Calculated properties

Task: estimate the r2SCAN+rVV10 result for an m-Hf<sub>0.5</sub>Zr<sub>0.5</sub>O<sub>2</sub> (001) slab in vacuum (P21/c, 6 cation layers) (2 NH<sub>3</sub> adsorbed on each side of the slab per 27 Å² cell, alternating Hf and Zr cation planes) (remark: not checked against measurements; sensitive to the arrangement of H).
Answer: mean bond distance of NH<sub>2</sub> bridging 2 cations on the side with the higher vacuum level 2.28 Å, avg. Bader charge of 2-fold cation-coordinated NH<sub>2</sub> on the slab face with higher E<sub>vac</sub> -0.62 e, average cation–NH<sub>3</sub> bond length for NH<sub>3</sub> coordinated to 1 cation on the higher-vacuum-level face 2.47 Å, average net Bader charge of NH<sub>3</sub> with 1 cation neighbor at the higher-vacuum-level surface 0.04 e, ⟨M–O⟩ bond length of 2-coordinated O at the higher-vacuum-level termination 2.04 Å and average Bader charge of O bonded to 2 cations at the surface with the higher vacuum level -1.29 e

Q: What does optB88-vdW//r2SCAN+rVV10 give for the reaction BuSH → SBu* + H* (by S-H scission, opening one of the surface's Si-O bonds; BuSH = butanethiol) on α-cristobalite SiO2(101) with 4.9 single silanols per nm² (1.63 nm² cell) (remark: r2SCAN+rVV10 missed its lab check on barriers)?
A: The activation barrier from the adsorbed state is 1.84 eV and the apparent activation energy relative to the separated reactants is 1.00 eV.

Q: What does r2SCAN+rVV10 give for (cyclopentadienyl)tris(dimethylamido)hafnium adsorbed on clean (0001) facet of Ru (simulation cell cross-section 1.01 nm²) (remark: crowded by its periodic images)?
A: The non-dissociative adsorption energy (negative if bound) is -3.46 eV.

Q: What does ωB97M-V//ωB97X-D3(BJ) give for gaseous P(CF3) (name: (trifluoromethyl)phosphorus)?
A: The P 3p weight in the excess-electron MO of the relaxed anion is 91 %, the C 2p weight in the excess-electron MO of the relaxed anion is 4 % and the excess-electron orbital RMS radius (optimised anion) is 1.6 Å.

Q: What does DFT-r2SCAN give for a Ga atom (bonded to 5 O; to 6 O without the defect; 2.34 Å from the defect) at an O vacancy (charge +2; the missing O was bonded to 2 In and 2 Ga; nearest metals Ga at 2.2 Å, In at 2.3 Å, Ga at 2.3 Å, In at 2.7 Å and Zn at 3.0 Å) in InGaZnO<sub>4</sub> (amorphous) (remark: such values missed their lab check; a learned potential made the glass; includes a lasting rearrangement of the glass)?
A: The quadrupole interaction constant C_Q of the ⁷¹Ga nucleus is 17.7 MHz and the EFG asymmetry parameter η is 0.65.

Q: What does PBEsol ΔSCF on r2SCAN+rVV10 geometries give for a surface Hf atom (bonded to 5 O, and to 2 F of the adsorbate; 1.2 Å below the adsorbate-free surface's top heavy atom) beside reacted WF6 (split into F5OW (with O from the slab, on Hf) and F (on Hf)) on bare, unpassivated (001) surface of the monoclinic polymorph of HfO<sub>2</sub> (surface coverage 0.95 nm⁻²) (remark: its lab check passed, but had no case like this; the surface is metastable, as it has a lower form; other products may be lower; less sure for a transition metal in a compound)?
A: The Hf 4f7/2 CLS relative to the substrate component is 0.48 eV.

Q: What does r2SCAN+rVV10 give for an O atom (bonded to H and C) of intact adsorbed tBuCOOH on uncovered (111) face of copper (surface coverage 1.14 nm⁻²)?
A: The oxygen–hydrogen bond length is 0.99 Å, the oxygen–carbon bond length is 1.32 Å and the height above the topmost non-hydrogen atom of the adsorbate-free surface is 3.0 Å.

Task: estimate the r2SCAN on r2SCAN+rVV10 geometries result for a P atom (bonded to 3 H, and to Al of the surface) of intact adsorbed PH3 on OH-terminated amorphous Al<sub>2</sub>O<sub>3</sub> (7.2 OH nm⁻²) (surface coverage 0.90 nm⁻²) (remark: one small patch, and a learned potential made the glass; the surface is metastable, as it has a lower form).
Answer: ground-state QTAIM charge of P 1.42 e, atoms-in-molecules (AIM) charge on P with the core vacancy present and its charge counted 0.29 e and adsorbate Bader electron gain in the core-hole state (overstates charge transfer) 0.14